DFT (PBEsol) run on Ca1 Ga6 Pd1 in P4/mmm, tetragonal finished: B0 = 74 GPa